Calculated properties

## Ba2CaH6 (space group P-3m1)
r²SCAN results
formation energy per atom: -0.6 eV/atom

## ScIn4N5 (space group I-4m2)
PET-OMat-S+D3(BJ) (machine-learned potential) results
formation energy per atom: -0.4 eV/atom

## RbH2I (space group Pmmn)
RPA@r²SCAN results
formation energy per atom: -0.9 eV/atom

## Ta2Nb4CN2 (space group C2)
BEEF-vdW results
remark: doubtful: it includes the strain energy of another functional's geometry
formation energy per atom: -0.8 eV/atom

## Y4SiGe3O14 (space group Pm)
LDA results
remark: doubtful: it includes the strain energy of another functional's geometry
formation energy per atom: -3.0 eV/atom

## InGa6Sb7 (space group R3m)
optPBE-vdW results
remark: doubtful: it includes the strain energy of another functional's geometry
formation energy per atom: -0.1 eV/atom

## MgCdMn4Te6 (space group P3m1)
GGA-PBEsol results
remark: not the ground state
formation energy per atom: -0.1 eV/atom

## Ru2AuAl3 (space group P4/mmm)
rMS-RPBEl results
remark: doubtful: it includes the strain energy of another functional's geometry
formation energy per atom: -0.7 eV/atom

## YAuAg (space group Cmcm)
r²SCAN results
formation energy per atom: -0.7 eV/atom

## K2CdGeTe4 (space group I-4)
LDA results
formation energy per atom: -0.5 eV/atom

## KGaGeSeS3 (space group P1)
HSE06 results
formation energy per atom: -0.8 eV/atom

## Sc2NS (space group R3m)
GGA-PBEsol results
formation energy per atom: -2.0 eV/atom